DFT results

Within r2SCAN, the (211) surface of Y12Ni6Sn [Im-3] (ending in Y over half a plane of Y and Ni) is found to have a work function of 3.0 eV. The (111) surface of Cu6MgO8 [Fm-3m] (ending in O over 3 Cu) was studied in r2SCAN, where its work function equals 4.8 eV. Within r2SCAN+rVV10, a Sb2Se(0001) slab [No. 164] (Se termination above Sb) is found to have a work function of 4.8 eV. The (100) surface of MnIr8 [I4/mmm] (ending in 3 Ir over 3 Ir) was studied in r2SCAN, where its work function equals 5.1 eV. an In6MgBa2(10-11) slab [No. 164] (half a plane of Mg termination above 2 In) was studied in r2SCAN, where its work function equals 3.8 eV. an IrTi2(101) slab [No. 139] (Ti termination above Ir) was studied in r2SCAN, where its work function equals 3.3 eV. Within r2SCAN, the (01-12) surface of Sc4Ir3Zn [R-3m] (ending in 2 Sc over 2 Ir) is found to have a work function of 2.8 eV. a CrSmGe3(10-10) slab [No. 194] (Ge termination above Sm) was studied in r2SCAN, where its work function equals 4.5 eV. Within r2SCAN, the (110) surface of Zr6Pd7Al16 [Fm-3m] (ending in Zr2Pd3Al8 over 2 Al) is found to have a work function of 4.3 eV. Within r2SCAN, a V2C(010) slab [No. 60] (V2C termination above V2C) is found to have a work function of 3.6 eV. Within r2SCAN, the (0001) surface of Y5Ir3 [P63/mcm] (ending in Y3Ir3 over 2 Y) is found to have a work function of 3.4 eV. The (001) surface of Sr2ScGeSe5 [Cmc21] (ending in half a plane of Sr over Se and Ge) was studied in r2SCAN+rVV10, where its work function equals 4.3 eV. a La2Te(103) slab [No. 139] (half a plane of La termination above Te) was studied in r2SCAN+rVV10, where its work function equals 3.3 eV. an InZn3Sr3(100) slab [No. 63] (InZn3Sr3 termination above InZn3Sr3) was studied in r2SCAN, where its work function equals 2.9 eV. The (110) surface of Ta4MoC4 [I4/m] (ending in TaC over TaC and TaC) was studied in r2SCAN, where its work function equals 3.5 eV. a NaV3P3O12(110) slab [No. 46] (Na termination above 2 O, V, O and 2 P) was studied in r2SCAN, where its work function equals 3.7 eV. Within r2SCAN, an Au7Rb3(010) slab [No. 65] (2 Au termination above Rb) is found to have a work function of 4.0 eV. an ordered W0.5Mo0.5(001) slab [No. 129] (half a plane of Mo termination above WMo) was studied in r2SCAN, where its work function equals 2.9 eV. a ZrMgSc2(101) slab [No. 123] (Sc termination above Mg) was studied in r2SCAN, where its work function equals 3.3 eV. a Ni2ErB2(11-1) slab [No. 15] (Er termination above Ni) was studied in r2SCAN, where its work function equals 2.9 eV. a PtPdCaGe2(100) slab [No. 129] (PtPdCaGe2 termination above PtPdCaGe2) was studied in r2SCAN, where its work function equals 4.0 eV. Within r2SCAN, an ordered W0.25Mo0.75(111) slab [No. 225] (Mo termination above W) is found to have a work function of 4.1 eV. The (100) surface of PtSnTe [Pca21] (ending in SnTe over 2 Pt) was studied in r2SCAN, where its work function equals 4.7 eV. Within r2SCAN, the (111) surface of Zr6Ru7Al16 [Fm-3m] (ending in half a plane of Zr over 3 Al) is found to have a work function of 3.8 eV.